Simulation summary

## YbMnSb2 in P4/nmm, neutral Mn-on-Sb antisite (4-fold site), 32-atom cell, from the pure elements
DFT-PBEsol results
remark: doubtful
defect formation energy: 2.80 eV

## Al9 Cu1 Mo1 W1 in P312, neutral Cu-on-Al antisite defect (Cu_{Al}) (site 1 of 4), 36-atom supercell, referenced to the pure elements
DFT (r2SCAN) results
defect formation energy: 0.68 eV

## Al1 Ba1 Ge1 Zn2 in I4mm, neutral missing Ge atom (v_{Ge}), 25-atom supercell, referenced to the pure elements
rev-vdW-DF2 results
remark: doubtful: it includes the strain energy of another functional's geometry
defect formation energy: 1.97 eV

## Al1 As1 In1 Sb1 in Pmmn, neutral Al-on-Sb antisite defect (Al_{Sb}), 32-atom supercell, referenced to the pure elements
hybrid DFT (HSE06) results
remark: doubtful: it includes the strain energy of another functional's geometry
defect formation energy: 0.10 eV